amorphous InGaZnO4 (cooled at 270 K/ps), O atom (bonded to 2 In and 1 Ga; 3.22 Å from the defect) at an O vacancy (charge 0; the missing O was bonded to 2 In and 1 Ga; nearest metals Ga at 1.6 Å, In at 1.7 Å, In at 2.5 Å, In at 3.5 Å and In at 3.5 Å) / HSE06 on r²SCAN geometries (remark: such values missed their lab check; a learned potential made the glass; the sign means little, as η is near 1) / ¹⁷O quadrupole coupling constant (C_Q) 6.55 MHz